With RPBE ΔSCF on r²SCAN+rVV10 geometries, we obtain for a surface Co atom (bonded to 9 Co, and to C of the adsorbate; 0.1 Å above the adsorbate-free surface's top heavy atom; one of 3 alike) beside reacted COS (split into CO (on Co) and S (on Co)) on bare Co(0001) (coverage 1.19 per nm²) (remark: its lab check passed, but had no case like this; its calibration, in a metal, may not carry over; other products may be lower; about the mean of a spin-split line) a Co 2p3/2 core-level binding energy relative to EF (calibrated against one experimental peak) of 778.17 eV.